| Compound | Case | Functional | Remark | Fraction of sites with stable charge state 0 [%] | Fraction of sites with stable charge state +2 [%] |
|---|---|---|---|---|---|
| V_O in amorphous Ga-Zn-O (Ga:Zn = 5:1 at. ratio) | sample size 32 (sites that can act as electron traps), Fermi level at E$_{C}$ | HSE | a learned potential made the glass; not checked against measurements | 94 | 6 |
| O-site vacancy in amorphous quaternary In–Ga–Zn–O, In:Ga:Zn = 1:2:1 | sample size 32 (sites that can act as electron traps), Fermi level at E$_{C}$ | HSE | a learned potential made the glass; not checked against measurements | 66 | 34 |